Computed values

formula & space group & theory & remark & result \\
\hline
trigonal H$_{2}$AsPZrO$_{6}$ & #143 & r2SCAN+D3(BJ) & - & density 3.490 g/cm³; mean distance to the nearest neighbour 1.583 Å; lattice constant a 5.393 Å; mean distance from P to its 4 nearest neighbours 1.494 Å; mean distance from As to its 4 nearest neighbours 1.627 Å \\
tetragonal ordered LaMg$_{0.5}$Cd$_{0.5}$ & #123 & DFT-PBEsol & - & lowest optical phonon at the zone centre (negative if imaginary) 81.32 cm⁻¹ \\
orthorhombic AgTiB & #63 & MACE-MPA-0 (machine-learned potential) & without LO-TO splitting & top optical phonon 797 cm-1 \\
triclinic GaInCu$_{2}$Te$_{2}$Se$_{2}$ & #1 & DFT-HSE06 & - & density 5.740 g/cm³; mean distance to the nearest neighbour 2.508 Å; lattice constant a 5.946 Å; lattice constant b 5.948 Å; lattice constant c 7.234 Å; mean distance from the Ga site to its 4 nearest neighbours 2.544 Å \\